Computed values

Crystal & Symmetry & Theory & Compression modulus [GPa] \\
\hline
Ni7O8 & Fm-3m & r2SCAN+U & 191 \\